| Formula | Space group | System | Theory | Surface energy σ [J m-2] |
|---|---|---|---|---|
| Ti6SnSb2 (10-10) | P-62m | film 6.2 angstroms in thickness | PBEsol | 1.7 |